Computed values

NaSmTe2 (space group R-3m), (11-20) surface, 9.0 Å film
functional: GGA-PBEsol
mean distance to the nearest neighbour: 3.073 Å
distance between the film's outermost nuclei: 7.058 Å
shortest distance between two atoms: 3.018 Å

ordered Sc₀.₅In₀.₃₇₅Al₀.₁₂₅N (space group Pmm2, No. 25), P_{N} defect (site 3 of 6), 1 in 16
functional: r²SCAN
substitution energy: 3.25 eV